First-principles data

compound, symmetry, functional, result
Al2FeMn4O, P-3m1, DFT (PBEsol), volume 11.0 Å³/atom
Pb5Y4Ge, C2/m, DFT (r2SCAN), energy of formation -0.56 eV/atom